First-principles data

α-cristobalite SiO2(101) with 4.9 single silanols per nm², band of the Si-O stretch of O bonded to Mg and Si (the lower in wavenumber of 2 such; one mode per cell) at the reacting site before the step Mg-O-H* + HfCl4 → Mg-O-HfCl3* + HCl (earlier: MgCp2 binds at O-H and loses Cp as CpH, then H2O replaces the grafted group's Cp with OH, releasing CpH), 1.6 nm² cell; DFT-PBEsol (remark: not checked against measurements; other bonds also changed, which the equation doesn't show); IR intensity per cell with the field normal to the surface 57 km/mol